DFT results

Q: What does r2SCAN give for LaMnAgSi2 [I-4m2, tetragonal]?
A: The interband ε2 (0.5 eV) is 10, the interband ε2 (0.75 eV) is 26, the interband ε2 (1 eV) is 23, the interband ε2 (1.25 eV) is 23, the interband ε2 (1.5 eV) is 17 and the interband ε2 (2 eV) is 18.

Task: estimate the r²SCAN+rVV10 shifted to the HSE06 gap result for Ba3GaBi3 [Cmce].
Answer: refractive index at 589 nm (along a) 3.82, refractive index at 589 nm (along b) 3.73 and refractive index at 589 nm (along c) 3.95

Task: estimate the r²SCAN+U result for MnSc6O12 [R-3, rhombohedral].
Answer: other spins edge below the valence band top 0.03 eV and other spins edge above the conduction band bottom 2.78 eV

Q: What does r2SCAN give for ordered Cu7In0.5Ga0.5 [P4/mmm, tetragonal]?
A: The colour CIELAB (L*) is 87, the colour CIELAB (a*) is 3, the colour CIELAB (b*) is 17 and the colour CIELAB (C*) is 17.

Q: What does r2SCAN give for HfPdIn [P-62m, hexagonal]?
A: The absorption of a small sphere in water (400 to 700 nm) is 13 μm²/μm³ and the absorption of a small sphere in water (700 to 1350 nm) is 3.6 μm²/μm³.

Q: What does r2SCAN give for DyS [Fm-3m]?
A: The electrons per atom (filled shells, Dy 5d) is 2.3, the electrons per atom (filled shells, S 3p) is 4.6 and the band centre from the Fermi level (filled shells, S 3p) is -5.63 eV.

Q: What does r2SCAN give for VCrRu [Amm2, orthorhombic]?
A: The volume is 13 Å³/atom.

Q: What does r2SCAN give for Hf3Ni4P4 [Immm, orthorhombic]?
A: The interband ε2 (0.5 eV) is 58, the interband ε2 (0.75 eV) is 46, the interband ε2 (1 eV) is 32, the interband ε2 (1.25 eV) is 24, the interband ε2 (1.5 eV) is 22 and the interband ε2 (2 eV) is 16.

Task: estimate the r2SCAN result for AgHf4S8 [R-3m].
Answer: mean Bader charge (Ag) 0.58 e, mean Bader charge (Hf) 2.19 e and mean Bader charge (S) -1.16 e

Task: estimate the r2SCAN result for Ca8Pt2Cu [Cm, monoclinic].
Answer: calculated band gap 0.0 eV

Task: estimate the r²SCAN+rVV10 result for RbKPdS2 [Imm2, orthorhombic].
Answer: energy above hull 7 meV/atom, cohesive energy 3.54 eV/atom and density 3.95 g/cm³

Q: What does r²SCAN+rVV10 give for Na2CeAcS4 [P2/m, monoclinic]?
A: The magnetisation is 0.057 T.